{"formula": "β-BeI2", "case": "at a temperature of 300 K", "xc": "r²SCAN+rVV10", "phononic part of the thermal conductivity [W/(m K)]": 0.73, "κ_L (isotopically pure) [W/(m K)]": 0.73, "lattice thermal conductivity at a crystallite size of 100 nm [W/(m K)]": 0.59, "phonon thermal diffusivity [mm²/s]": 0.65, "isochoric heat capacity Cv [MJ/(m³ K)]": 1.12, "heat-capacity-weighted anharmonic phonon linewidth as a percentage of frequency": 1.5}